First-principles data

Formula & Symmetry & Method & Density of states within about 0.4 eV of the Fermi energy [states/eV per atom] & Electron spin polarization in an energy window around E$_F$ [%] & Maximum site-projected spin moment [Bohr magnetons] \\
\hline
Co$_5$Fe$_8$Pd$_3$ & Cmm2, #35 & PBE & 0.825 & -61.52 & 2.872 \\